DFT results

## TiMoCN (P3m1, no. 156), C-site B (site 2 of 2), 1 of 8 replaced
r²SCAN results
lattice constant a: 2.932 Å
lattice constant c: 11.06 Å
mean distance from the doped site to its 6 nearest neighbours: 2.223 Å
change in volume per atom: 0.716 %

## epsilon-FeSi, Fe-site Co, 6.25% Co-doped
GGA-PBEsol results
lattice constant a: 4.406 Å
mean distance from the doped site to its 13 nearest neighbours: 2.522 Å
change in volume per atom: -0.022 %